With DFT (r2SCAN), we obtain for aluminum orthoarsenate (F$\bar{4}$3m, no. 216) an electron effective mass m* of 0.52 m_0.

With DFT (r2SCAN), we obtain for intermetallic CaPtNiGa$_{2}$ (I$\bar{4}$m2, no. 119) a ρ of 8.221 g/cc, a mean NN distance of 2.586 angstrom, a unit cell dimension a of 4.041 angstrom, a c-axis length of 10.72 angstrom and an average Pt-site bond length (4 nearest neighbors) of 2.448 angstrom.